Crystal & System & Method & Remark & Minimum Nb–O distance for 6-fold coordinated Nb [Å] & Maximum Nb–O bond length for Nb with coordination number 6 [Å] & Minimum Nb–Br distance for 6-fold coordinated Nb [Å] & Maximum Nb–Br bond length for Nb with coordination number 6 [Å] \\
\hline
an NbOI2-type monolayer of NbOBr2 & at +2% biaxial strain, uniform polarization reversal at fixed lattice, at the transition state & r2SCAN+rVV10 & not checked against measurements & 1.80 & 2.15 & 2.59 & 2.69 \\